[PBEsol] CoAl in Pm-3m, free-standing 0.71 nm thick (100) film, 5 atomic layers, both faces Al-terminated: largest atomic magnetic moment = 0.45 μB, lowest atomic magnetic moment (negative if opposed to the largest) = -0.01 μB, net sum of the atomic magnetic moments (per 5-atom cell) = 0.91 μB
[rev-vdW-DF2] *CH2CHC → *CHCHC + *H on Al3Ti(110) (Al-terminated) (remark: not checked against measurements): reaction energy (each species adsorbed separately) = 0.22 eV
[transition-state theory on optB88-vdW//r2SCAN+rVV10] bare Cu(111) surface, reaction MoO2Cl2 → MoO2Cl* + Cl* at a full inhibitor layer of acetic acid (bound by AcOH → C2H3O2* + ½ H2; 6.7 per nm²), less one molecule per cell,, surface cell area 1.48 nm², p = 10 Pa (remark: not checked against measurements; from a constrained structure, not a true saddle; the inhibitors move aside, over an unknown barrier; the top may be a constrained point on the way into the layer; with estimated vibrations): log10 of the rate constant of the reaction from the adsorbed state in s⁻¹ (400 °C) = 9.5, log10 of the reverse rate constant in s⁻¹ (400 °C) = 7.7, log10 of the forward rate per site in s⁻¹, ignoring the reverse reaction (400 °C) = 1.3
[r2SCAN ΔSCF on r2SCAN+rVV10 geometries] clean (001) face of TiSi2 in the C54 structure, surface Si atom (bonded to 2 Si and 4 Ti, and to Si of the adsorbate; 0.1 Å above the adsorbate-free surface's top heavy atom; one of 2 alike) beside reacted SiH2I2 (split into SiH2 (on Si and Ti) and 2 × I (on Ti)), adsorbate coverage of 0.64 per nm² (remark: its lab check passed, but had no case like this; the thin slab distorts; the surface is metastable, as it has a lower form; other products may be lower): core-level Si 2p3/2 binding energy (from the Fermi level, calibrated to one measured line) = 99.16 eV, core-level Si 2p3/2 binding-energy shift (relative to the substrate's own line) = 0.19 eV, initial-state part of the Si 2p3/2 shift (relative to the substrate's own line) = 0.22 eV, final-state (screening) part of the Si 2p3/2 shift (relative to the substrate's own line) = -0.03 eV
[DD-PBE0 on HSE06 geometries] wurtzite OZn, vacancy-hydrogen pair (v(Zn)–H(i)), charge +1, spin 1, about Cs symmetry, nucleus: O with 4 Zn at 1.95 to 1.98 Å, 3.04 Å from the atom with the most spin, mean of 2 alike: isotropic ¹⁷O hyperfine coupling a = -1.76 MHz, axial ¹⁷O hyperfine coupling b (A∥ = a + 2b) = -3.16 MHz, quadrupole coupling eQVzz/h of ¹⁷O = -0.71 MHz, net spin on the atom (in its Voronoi cell) = 0.034 electrons
[PBEsol (partly with r2SCAN force constants) + T-matrix and Boltzmann transport] cubic diamond (C), Mn at a substitutional site, defect charge +1, spin moment 2 μ_B, concentration 1·10²⁰ cm⁻³, neglecting scattering by free electrons and holes (remark: the same calculation in r2SCAN missed its lab check on dopants that give free carriers; leaves out scattering by the defect's spin or reorientation; from a small supercell, whose images affect the defect strongly): reduction of the lattice thermal conductivity at 300 K = 75 %, added thermal resistivity at 300 K = 1.3 m K/kW
[r2SCAN+rVV10] S adsorbed on clean Ir(111), coverage 11.8 nm⁻², 0.76 nm² supercell (remark: a rebuilt layer, which a real surface needn't reach): mean Bader charge before the modification (surface Ir bonded to 1 S of the added atoms) = -0.03 e, mean Bader charge after the modification (surface Ir bonded to 1 S of the added atoms) = 0.06 e, mean length of the intact back bonds to Ir before the modification (surface Ir bonded to 1 S of the added atoms) = 2.701 Å, mean length of the intact back bonds to Ir after the modification (surface Ir bonded to 1 S of the added atoms) = 2.736 Å
[scalar-relativistic PBE0] an isolated pair of neutral Cl and Sn atoms, lowest electronic state found, classical scattering by the repulsive part of the potential, by centre-of-mass energy (remark: not checked against measurements): momentum-transfer cross section (at 100 eV) = 4.33 Å², momentum-transfer cross section (at 300 eV) = 2.57 Å², momentum-transfer cross section (at 1000 eV) = 1.35 Å², momentum-transfer cross section (at 3000 eV) = 0.652 Å²
[r2SCAN+rVV10//rev-vdW-DF2] Al3Sc in Pm-3m, (210) surface, outer planes as cut: Al2/AlSc/Al2/AlSc at depths of 0.0/0.9/1.8/2.7 Å (remark: not checked against measurements): surface energy (at mid-range chemical potentials) = 1.81 J/m2
[LAK on r2SCAN geometries] low-density amorphous InGaZnO4 (4.75 g/cm³), O atom (bonded to 2 In, 1 Ga and 1 Zn; 2.73 Å from the defect) at an O vacancy holding one H (charge +1; as H on metal; the missing O was bonded to 1 In, 1 Ga and 2 Zn; nearest metals Zn at 1.7 Å, Zn at 1.9 Å, Ga at 2.2 Å, In at 2.5 Å and Zn at 3.1 Å) (remark: such values missed their lab check; a learned potential made the glass): quadrupole coupling C_Q of ¹⁷O = -2.82 MHz
[r2SCAN-D4//ωB97X-D3(BJ)] gas-phase dissociative electron attachment e⁻ + BH2(OEt) → BH2⁻ + OEt (remark: not checked against measurements; a ground state's spin is unsure; a structure keeps a stray imaginary mode): thermochemical threshold energy at 0 K = 5.17 eV
[r2SCAN+rVV10] otherwise clean Si(001)-(2×1) with all first-layer atoms being Ge, reaction SiH2Cl* → SiHCl* + H* (decomposition of an adsorbed fragment; the group's H moves to a surface Ge atom that is three or more bonds from its site, and its Si atom bonds to a surface Ge atom that is three or more bonds from its site) at the two atoms of one dimer (Ge-SiH2Cl and Ge-Cl), 2.36 nm² supercell (remark: not checked against measurements; a state with two lone dangling bonds may have a lower, spin-polarized form; other bonds change too): reaction energy = 1.30 eV
[B3LYP-D4/C-PCM] second transition state in the aqueous cleavage of the Ge-O bond of Ge(OH)3-OSiH3 (a cluster model of SiGe's oxide) by acid hydrolysis with H3O⁺, 3 further explicit waters, etchant at 1 mol/L, associative path; at this point: H transfer: Ge-O distance (bond to the leaving group) = 1.921 Å, magnitude of the imaginary frequency = 390 cm-1
[rev-vdW-DF2] SiHF2(ads) on Si-terminated MoSi2(112), tetragonal phase (remark: some starts fell apart, so it may be short-lived): net Bader charge on the adsorbate = -0.12 e, work function change on adsorption (one adsorbate per 1.24 nm²) = 0.35 eV, highest harmonic wavenumber of the adsorbate = 2149 cm-1
[ωB97X-D3(BJ)] gaseous Ir(Me-amd)(CO), Me-amd: N,N'-dimethylacetamidinate: dipole moment = 4.71 D
[harmonic transition-state theory on RPBE//rev-vdW-DF2] *SiCl2I2 → *SiClI2 + *Cl on TaSi2(10-12) (Si-terminated) (remark: the reactant is unbound in this method, so this means little): log10 of the forward rate constant in s⁻¹ (200 °C) = 6.8, log10 of the forward rate constant in s⁻¹ (300 °C) = 7.8, log10 of the forward rate constant in s⁻¹ (400 °C) = 8.4
[harmonic transition-state theory on rev-vdW-DF2] the reaction Ru(cymene)(chd)* → Ru(cyclo[CH2CHCHCHCHCH])(cymene)* + H* on Ru(0001) precovered with 5.7 NH per nm², 1.59 nm² cell, chd: 1,3-cyclohexadiene, cymene: p-cymene (remark: this method missed its lab check on clean surfaces' barriers; may be too fast, as any rise to the separated fragments isn't counted): log10 of the forward rate constant in s⁻¹ (200 °C) = 4.9, log10 of the forward rate constant in s⁻¹ (300 °C) = 6.1, log10 of the forward rate constant in s⁻¹ (400 °C) = 7.0
[PBEsol (partly with r2SCAN force constants) + T-matrix and Boltzmann transport] corundum-type Ga2O3, hafnium substituting for gallium (Hf(Ga)), charge state +1, free-carrier scattering neglected, defect concentration 1 × 10²⁰ cm⁻³ (remark: the same calculation in r2SCAN missed its lab check on dopants that give free carriers; the defect's scattering is probably a little low): mean phonon-defect scattering rate (1.5 THz) = 1.5 ns⁻¹, mean phonon-defect scattering rate (2 THz) = 8.0 ns⁻¹, mean phonon-defect scattering rate (3 THz) = 160 ns⁻¹, mean phonon-defect scattering rate (4 THz) = 68 ns⁻¹, mean phonon-defect scattering rate (6 THz) = 58 ns⁻¹, mean phonon-defect scattering rate (8 THz) = 110 ns⁻¹
[r2SCAN+rVV10] hydrogen-covered silicon (110), band of the bend of SiH bonded to Ge and two Si (2 modes per cell) at the reacting site before the step H* + H* → H2(g) (at two bonded surface atoms (Ge-H and Ge-H)), 1.3 nm² surface cell (remark: not checked against measurements; this method's intensities are noisy on Si and Ge, and weak ones by twofold or more): infrared intensity (per cell, field normal to the surface) = 1.1 km/mol
[rev-vdW-DF2//r2SCAN+rVV10] initially bare Al(111), after adsorbing 1.2 F per nm², 0.83 nm² cell (remark: r2SCAN+rVV10 missed its lab check on level shifts): work function = 4.80 eV, change in work function from the unmodified surface = 0.56 eV
[DD-r2SCAN] CuAu-I ordered In0.5Ga0.5As, gallium on the arsenic site (Ga(As)), alloy with ordered site occupancies, energetically preferred defect structure taken separately for each charge (remark: not checked against measurements): relaxation volume (charge 0) = 1.2 Å³, slope of the formation energy with tensile biaxial strain in the (001) plane (charge 0) = 83 meV/%, slope of the formation energy with tensile strain under uniaxial stress along [100] of the tetragonal cell (charge 0, minimum over orientations) = -43 meV/%, slope of the formation energy with tensile strain under uniaxial stress along [100] of the tetragonal cell (charge 0, maximum over orientations) = 125 meV/%
[optB88-vdW//r2SCAN+rVV10] SiOCH model surface of methylated a-SiO2 (2.8 Si-CH3/nm², 1.4 OH/nm²), reaction O-H* + MoCl5 → O-MoCl4* + HCl at a full inhibitor layer of butylphosphonic acid (bound by BuPO3H2 + OH* → PC4H10O3* + H2O; 0.7 per nm²), surface cell area 1.45 nm² (remark: not checked against measurements; one patch of a glass that a learned potential made; the slab may have a lower form): transition-state energy (relative to the separated reactants) = 1.42 eV, activation barrier (from the adsorbed state) = 2.87 eV, shift of the transition-state energy by the inhibitor (inhibited less uninhibited surface, each at its best site) = 1.68 eV, reaction energy (from the separated reactants to the adsorbed products) = 0.39 eV, reaction energy (from the separated reactants to the separated products) = 0.78 eV
[rev-vdW-DF2] layer of F adatoms on the Al-terminated (100) surface of RuAl, supercell area of 1.07 nm² (remark: not checked against measurements; the surface itself rearranges): mean formation energy per adsorbate (11.2 per nm², against F2(g)) = -4.31 eV, mean formation energy per adsorbate (13.0 per nm², against F2(g)) = -4.24 eV, mean formation energy per adsorbate (14.9 per nm², against F2(g)) = -4.16 eV
[r2SCAN] 6R-CaSi2 in R-3m (remark: not checked against measurements): electron-phonon coupling constant λ = 0.206, transport electron-phonon coupling constant λ_tr (along a) = 0.220, transport electron-phonon coupling constant λ_tr (along c) = 0.141, logarithmic average phonon energy ω_log = 23.4 meV
[harmonic transition-state theory on optB88-vdW//rev-vdW-DF2] CHCHCCHCHCHC* → CCHCHCHC* + C2H2* on Rh(111) (remark: the same calculation in rev-vdW-DF2 missed its lab check on barriers): log10 of the forward rate constant in s⁻¹ (200 °C) = 2.6, log10 of the forward rate constant in s⁻¹ (300 °C) = 4.6, log10 of the forward rate constant in s⁻¹ (400 °C) = 6.0, log10 of the backward rate constant in s⁻¹ (300 °C, per site at unit coverages) = 2.9
[HSE06 on r2SCAN+rVV10 geometries] ZrO2:La,Al (antipolar Pbca, La = 3.12% of cations, Al = 3.12% of cations, compensating V_O = 1.56% of O sites), cell and ions relaxed to zero stress, single Zr30LaAlO63 SQS cell (remark: not checked against measurements): highest filled level relative to the polar Pca21 phase's (aligned at the anions) = -0.05 eV, lowest empty level relative to the polar Pca21 phase's (aligned at the anions) = 0.14 eV
[B3LYP-D4/C-PCM] aqueous species SiH(OSiH3)(SiH3)–SiH3, starting structure, before any attack on the bond at the dash: Si-Si distance (bond to the leaving group) = 2.353 Å
[one-shot HSE06 on r2SCAN+rVV10 orbitals and geometries] cubic-derived (Fm-3m) ZrO2 (100) film with 6 layers of metal ions and vacuum on both sides, clean surface, symmetry-constrained (remark: not checked against measurements): energy of the crystal that it was cut from relative to the bulk monoclinic (P21/c) phase = 174.4 meV per cation
[PBEsol] Mo in Im-3m, no. 229, Mn solute substituting for Mo at the edge dislocation with Burgers vector 1/2⟨111⟩, b = 1/2⟨111⟩, line direction ⟨112⟩, slip plane (110), defect spacing of 7.7 Å along the line (remark: the same calculation in r2SCAN missed its lab check in other metals): binding energy to the dislocation (positive if they attract) = 1.07 eV
[LAK ΔSCF on r2SCAN geometries] amorphous In-Zn mixed oxide with a molar In-to-Zn ratio of 1:3, defectless (remark: such values missed their lab check; a learned potential made the glass): change in the mean binding-energy difference O 1s less In 3d (relative to crystalline In2O3, mean over 4 quenched samples) = -0.01 eV, change in the mean binding-energy difference O 1s less In 3d (relative to crystalline In2O3, lowest of 4 quenched samples) = -0.04 eV, change in the mean binding-energy difference O 1s less In 3d (relative to crystalline In2O3, highest of 4 quenched samples) = 0.01 eV, scatter (1σ) of the change in the mean binding-energy difference O 1s less In 3d (over 4 quenched samples) = 0.02 eV, change in the mean binding-energy difference O 1s less Zn 2p (relative to crystalline ZnO, mean over 4 quenched samples) = -0.51 eV, change in the mean binding-energy difference O 1s less Zn 2p (relative to crystalline ZnO, lowest of 4 quenched samples) = -0.60 eV
[scalar-relativistic r2SCAN] single gas-phase pair of neutral Tc and Sn atoms, lowest electronic state found, interaction energy divided by the bare nuclear Coulomb repulsion (remark: not checked against measurements; r2SCAN's free Tc atom has a configuration that isn't the lowest in CCSD(T)): screening function (1.8 Å apart) = 0.000362, screening function (2 Å apart) = 2.18e-05, screening function (2.2 Å apart) = -0.000146, screening function (2.4 Å apart) = -0.000221
[BEEF-vdW on rev-vdW-DF2 geometries] bare monoclinic HfO2(-111), ordered monolayer of the carboxylic acid C12H24O2 (R-COOH → RCOO* + H*, R = undecyl, H* on a surface anion), 2.29 molecules per nm², 1 per cell (remark: not checked against measurements): reaction energy per molecule (from the uncoated surface and the gas, negative if favourable) = -2.78 eV